Simulation summary

diamond cubic silicon (space group Fd-3m), Ti in an interstitial position (Ti_i), total magnetic moment 3 μB for q = +1 and 2 μB for q = 0
functional: DFT (r2SCAN)
remark: this level is far from its measurements; such energies were too low in their lab check
vertical PL energy, conduction band electron captured by the defect at q = +1: 0.05 eV
vertical optical ionization energy, electron to the conduction band, initial charge state 0: 0.12 eV
vertical luminescence energy for valence-band hole capture, initial defect charge 0: 0.66 eV
vertical photoionization energy for hole emission from charge state +1: 0.72 eV

beta-silicon nitride, Os incorporated on the Si sublattice (OsSi), total magnetic moment 0 μB for q = -2 and 1 μB for q = -3
functional: DD-r2SCAN
remark: one charge is never the lowest (negative U); the spin is unsure; such values missed their lab check
vertical PL energy, conduction band electron captured by the defect at q = -2: 1.39 eV
vertical optical ionization energy, electron to the conduction band, initial charge state -3: 3.63 eV
vertical luminescence energy for valence-band hole capture, initial defect charge -3: 3.33 eV
vertical photoionization energy for hole emission from charge state -2: 5.56 eV

monoclinic zirconia, Hg incorporated on the Zr sublattice (HgZr), total magnetic moment 1 μB for q = -1 and 0 μB for q = -2
functional: DFT (r2SCAN)
remark: one charge is never the lowest (negative U); such energies were too low in their lab check
vertical PL energy, conduction band electron captured by the defect at q = -1: 2.46 eV
vertical optical ionization energy, electron to the conduction band, initial charge state -2: 3.93 eV

monoclinic hafnium oxide (space group P21/c), Au in an interstitial position (Au_i), total magnetic moment 0 μB for q = +3 and 1 μB for q = +2
functional: hybrid DFT (HSE06)
remark: one charge is never the lowest (negative U); the host also self-traps holes; such energies were too low in their lab check
vertical luminescence energy for valence-band hole capture, initial defect charge +2: 0.87 eV
vertical photoionization energy for hole emission from charge state +3: 3.59 eV

hexagonal La2O3 (space group P-3m1), interstitial H, net spin 1 μB at charge 0 and 0 μB at charge -1, in a metastable form at charge 0
functional: hybrid DFT (HSE06)
remark: one charge is never the lowest (negative U); the host also self-traps holes; such energies were too low in their lab check
vertical luminescence energy for valence-band hole capture, initial defect charge -1: 0.56 eV
vertical photoionization energy for hole emission from charge state 0: 2.98 eV

4H-SiC (space group P63mc), Cu on Si's site, on the hexagonal site of Si, net spin 2 μB at charge -1 and 1 μB at charge -2
functional: HISS
remark: such values missed their lab check
vertical PL energy, conduction band electron captured by the defect at q = -1: 1.29 eV
vertical optical ionization energy, electron to the conduction band, initial charge state -2: 1.90 eV
vertical luminescence energy for valence-band hole capture, initial defect charge -2: 1.78 eV
vertical photoionization energy for hole emission from charge state -1: 2.39 eV

wurtzite aluminum nitride, Ru incorporated on the Al sublattice (RuAl), total magnetic moment 2 μB for q = -1 and 3 μB for q = -2
functional: hybrid DFT (HSE06)
remark: the spin is unsure; a lower electronic state was found; such energies were too low in their lab check
vertical PL energy, conduction band electron captured by the defect at q = -1: 0.24 eV
vertical optical ionization energy, electron to the conduction band, initial charge state -2: 2.36 eV
vertical luminescence energy for valence-band hole capture, initial defect charge -2: 3.23 eV
vertical photoionization energy for hole emission from charge state -1: 5.36 eV

alpha-quartz silica (space group P3221), B incorporated on the Si sublattice adjacent to H in an interstitial position (B_Si–H_i), total magnetic moment 1 μB for q = +1 and 0 μB for q = 0
functional: hybrid DFT (HSE06)
remark: such energies were too low in their lab check
vertical PL energy, conduction band electron captured by the defect at q = +1: 5.95 eV
vertical photoionization energy for hole emission from charge state +1: 1.88 eV

InGaZnO4 (space group P2/m), vacancy of O next to a vacancy of O, with its cations ordered, on the O site with 1 Ga + 3 In neighbours at a mean 2.15 Å and the O site with 1 Ga + 3 In neighbours at a mean 2.15 Å, net spin 1 μB at charge +3 and 0 μB at charge +2
functional: HISS
remark: one charge is never the lowest (negative U); an unsure charge correction; such values missed their lab check
vertical PL energy, conduction band electron captured by the defect at q = +3: 0.89 eV
vertical optical ionization energy, electron to the conduction band, initial charge state +2: 3.16 eV
vertical luminescence energy for valence-band hole capture, initial defect charge +2: 0.88 eV
vertical photoionization energy for hole emission from charge state +3: 3.15 eV

sapphire (alumina), Se incorporated on the O sublattice (SeO), total magnetic moment 0 μB for q = +2 and 1 μB for q = +1
functional: DD-r2SCAN
remark: one charge is never the lowest (negative U); a lower electronic state was found; such values missed their lab check
vertical PL energy, conduction band electron captured by the defect at q = +2: 3.95 eV
vertical optical ionization energy, electron to the conduction band, initial charge state +1: 9.37 eV
vertical luminescence energy for valence-band hole capture, initial defect charge +1: 0.77 eV
vertical photoionization energy for hole emission from charge state +2: 6.20 eV

B4 zinc oxide, N incorporated on the O sublattice (NO), total magnetic moment 1 μB for q = 0 and 0 μB for q = -1
functional: hybrid DFT (HSE06)
remark: this level is far from its measurements; such energies were too low in their lab check
vertical PL energy, conduction band electron captured by the defect at q = 0: 0.41 eV
vertical optical ionization energy, electron to the conduction band, initial charge state -1: 1.82 eV
vertical luminescence energy for valence-band hole capture, initial defect charge -1: 0.73 eV
vertical photoionization energy for hole emission from charge state 0: 2.14 eV

α-gallium nitride, Rh incorporated on the Ga sublattice (RhGa), total magnetic moment 2 μB for q = 0 and 3 μB for q = -1
functional: hybrid DFT (HSE06)
remark: such energies were too low in their lab check
vertical PL energy, conduction band electron captured by the defect at q = 0: 0.51 eV
vertical optical ionization energy, electron to the conduction band, initial charge state -1: 1.81 eV
vertical luminescence energy for valence-band hole capture, initial defect charge -1: 1.41 eV
vertical photoionization energy for hole emission from charge state 0: 2.70 eV